Simulation summary

With r²SCAN, we obtain for Cd2Be2S3Se [Amm2] (at 2.5 GPa) a lattice constant a of 3.693 Å, a lattice constant b of 7.465 Å, a lattice constant c of 11.28 Å, a density of 4.463 g/cm³, a mean distance to the nearest neighbour of 2.242 Å and a shortest distance from S to its first shell of neighbours of 2.134 Å.
With GGA-PBEsol, we obtain for chalcopyrite CuAlSe2 [I-42d] (+1% biaxial strain in the (100) plane) an energy relative to the unstrained cell of 1.113 meV/atom and a mean in-plane stress, positive in tension of 0.833 GPa.
Calculations on Sc$_4$AsSe$_3$ [No. 65] (under biaxial strain of +2% in the (001) plane) with PET-OMat-S (machine-learned potential) yield an energy relative to the unstrained cell of 6.492 meV/atom and a mean in-plane stress, positive in tension of 2.473 GPa.
Calculations on Ba$_2$ZnSeO$_6$ [No. 225] with r²SCAN yield a volume of 12.7 Å³ per atom.
With DFT-LDA, we obtain for TiVS$_2$Se$_2$ [No. 164] a density of states within about 0.2 eV of the Fermi level of 0.572 states/eV per atom and a largest spin moment on one atom of 0.000 μB.
Calculations on TaVAl$_2$ [No. 123] with GGA-PBEsol yield a resistivity times mean free path, ρλ (along c) of 8.867 10⁻¹⁶ Ω m².
With OFR2, we obtain for Ti$_2$ZnSb$_3$ [No. 115] a computed band gap of 0.00 eV.
Calculations on ZrMo2S8 [P-3m1] with rVV10 (remark: without LO-TO splitting) yield a highest zone-center phonon frequency of 512 cm⁻¹.
With r²SCAN, we obtain for MgYScPt$_2$ [No. 119] (under biaxial strain of +1.5% in the (001) plane) (remark: without LO-TO splitting) a highest zone-center phonon frequency of 333 cm⁻¹.
With PBEsol+DMFT, we obtain for HfTa2V3C6 [P4/mmm] a computed band gap of 0.00 eV.
With HISS+SOC, we obtain for Ba$_3$Ti$_2$SnO$_9$ [No. 164] a computed band gap of 4.75 eV.
With vdW-DF3-opt2, we obtain for LaYSeS [No. 160] a volume of 24.2 Å³ per atom.
With ωB97X, we obtain for As2S2Se [R-3m] a computed smallest direct gap of 6.189 eV.
Calculations on Ag2ZnGeS4 [I-42m] with vdW-DF-cx yield a formation energy of -0.42 eV per atom. In the lab, Ag2ZnGeS4 (phase not stated) shows a formation enthalpy of -0.582 eV/atom (298.15 K, from equilibrium with GeS, GeS2 and ZnS, extrapolated from about 500 K, EMF of galvanic cells).
Calculations on MoAs [P63/mmc] with r²SCAN yield a volume of 16.2 Å³ per atom.
With LAK, we obtain for Ag$_2$GeSeTe [No. 11] (remark: doubtful: it includes the strain energy of another functional's geometry) a formation energy of -0.04 eV per atom.